Simulation summary

a-InGaZnO4 cooled at a rate of 270 × 10¹² K/s, O atom (bonded to 1 Ga and 3 Zn; 3.17 Å from the defect) at an O vacancy (charge 0; the missing O was bonded to 1 In and 2 Zn; nearest metals Zn at 1.7 Å, Zn at 1.7 Å, In at 2.5 Å, Ga at 3.6 Å and Zn at 3.6 Å) | r²SCAN (remark: such values missed their lab check; a learned potential made the glass) | C_Q(¹⁷O): -3.36 MHz | electric field gradient asymmetry parameter: 0.52